Computed values

Formula; Space group; System; Theory; Remark; Result
PtAgCu6; P4/mmm; Pt(Ag)^{0}, 32-atom supercell; PBEsol; -; density of states within about 0.4 eV of the Fermi energy 0.315 states/eV per atom
Al3GaSb4; P-43m; -; r²SCAN; -; volume per atom 29.4 Å³/atom
Y8CP3S4; R-3m; Bi(Y) (next to 1 C, 2 P and 3 S), sublattice concentration 1/16; BEEF-vdW; doubtful: it includes the strain energy of another functional's geometry; substitutional energy 3.94 eV
Pt3Cu2Al10; C2/m; neutral Cu vacancy, 45-atom cell; SOGGA; -; density of states within about 0.4 eV of the Fermi energy 0.359 states/eV per atom
Sc3Ta2NbC6; -; (010) film, thickness ≈ 14 Å, indexed as {11-20} in the underlying hexagonal cell, Y substituted for the outermost Sc; HISS; -; density of states within about 0.2 eV of the Fermi energy 0.121 states/eV per atom
TiAl; P3m1; Al(i)^{0}, Al-rich environment, 40 atoms per supercell; MS-B86bl; doubtful: it includes the strain energy of another functional's geometry; E_form 3.00 eV
WPtNi; I4mm; (110) surface, 3.8 Å film; PBEsol; -; density of states within about 0.2 eV of the Fermi energy 1.069 states/eV per atom
Zr6TeSSe10; P1; -; rev-vdW-DF2; -; energy of mixing ΔE_mix (reference states: Zr3SSe5 and Zr3TeSe5, both in space group Cm) 2.013 meV/atom
Np2Rh2In (100); P4/mbm; 3.7 Å thin film; HSE06; doubtful: it includes the strain energy of another functional's geometry; E_surf 1.00 J m-2
K4IrO4; C2/m; Cl(O), sublattice concentration 1/16; HSE06; -; "computed largest spacing between adjacent energy levels near the Fermi level 1.971 eV; computed gap between the highest occupied and lowest unoccupied levels 1.971 eV; net spin magnetization integrated over the cell 11 Bohr magnetons; largest local spin magnetic moment μ_spin 1.431 Bohr magnetons"
Ca2Ti2SnO8 (110); C2/m; 10.5 Å thin film; PBEsol; -; EA 3.16 eV
Cd2SnGeAs4 (100); I-42m; 11.8 Å thin film; r²SCAN; -; "avg. NN distance r_NN 2.538 Å; slab thickness between the outermost nuclei 11.93 Å; separation of the closest pair of atoms 2.464 Å"
LiSn3BiTe5; R3m; (11-20) surface, 6.6 Å film; HSEsol; -; computed smallest direct gap 0.776 eV
Ta3NbIr5; Imm2; -; TM; doubtful: it includes the strain energy of another functional's geometry; energy of mixing ΔE_mix (reference states: Ta4Ir5 and Nb4Ir5, both in space group I4/mmm) -0.350 meV/atom
RhAg5Au3; Imm2; -; PET-OMat-S (machine-learned potential); -; enthalpy of formation 0.01 eV atom⁻¹
ringwoodite (Mg2SiO4); -; Re(Mg), sublattice concentration 1/8; r²SCAN+rVV10; -; "net spin magnetization integrated over the cell 1 Bohr magnetons; largest local spin magnetic moment μ_spin 0.626 Bohr magnetons"
BaSiO3; P212121; Cr substituting for Si, 1 in 8; PBEsol; doubtful: two programs disagree under PBEsol; largest local spin magnetic moment μ_spin 1.500 Bohr magnetons
Y5PdTe4 (100); I4/m; 9.5 Å thin film; TASK; -; vacuum work function 2.34 eV
BaAuSbTe3 (010); P2_1/m; 6.7 Å thin film; vdW-DF2; doubtful: it includes the strain energy of another functional's geometry; E_surf 0.33 J m-2
Mg3Ir2PdIn3; P-62m; -; r²SCAN; -; enthalpy of formation -0.38 eV atom⁻¹
AlNbO4; C2/c; -; r²SCAN; -; "m_h* (harmonic average over directions) 1.147 m0; G_Hill 91.21 GPa; modulus of elasticity (Hill average) 241.6 GPa; Hill-averaged Poisson ratio 0.324; aggregate compressional wave velocity V_P 8.073 km/s; shear sound speed (polycrystalline) 4.116 km/s"
TiPt2 (010); Immm; 7.5 Å thin film; HSE03+SOC; -; vacuum work function 4.58 eV
AgCuNiSn; R-3m; V(Sn)^{0} (next to 2 Cu and 6 Ni), 32-atom supercell, referenced to the pure elements; LDA; doubtful: it includes the strain energy of another functional's geometry; E_form 1.75 eV
In2Sn7; P-31m; (0001) surface, 8.6 Å film; r²SCAN; -; density of states within about 0.2 eV of the Fermi energy 0.425 states/eV per atom
MnBi2GeS6; R3; Mn(Bi)^{0} (site 2 of 2), 30-atom supercell, referenced to the pure elements; PET-OMat-S (machine-learned potential); not the ground state; E_form 0.05 eV
Hf5CuZn4; P4/mmm; V(Hf)^{0} (site 1 of 3), 40-atom supercell; r²SCAN+SOC; -; density of states within about 0.4 eV of the Fermi energy 0.762 states/eV per atom
Mg2Zn5Hg3S6Se4; C2; -; PET-OMat-S (machine-learned potential); -; volume per atom 24.0 Å³/atom
PbZnTe2; P3m1; -; HISS+SOC; -; computed electronic band gap 0.57 eV
Ti6Ga2N; P4/mmm; Hg(Ga), sublattice concentration 1/8; PET-OMat-S (machine-learned potential); -; substitutional energy 0.75 eV
In2Ga5P3Sb4; Cm; Te(P) (next to 4 In), sublattice concentration 1/9; OFR2; doubtful: it includes the strain energy of another functional's geometry; substitutional energy 0.51 eV
Ti4Si2CdSb5; Cm; far pair; PET-OMat-S (machine-learned potential); -; pair interaction energy (negative = attractive) -0.092 eV
NbCo3Al2; P4/mmm; -; r²SCAN+rVV10; -; density of states within about 0.4 eV of the Fermi energy 0.515 states/eV per atom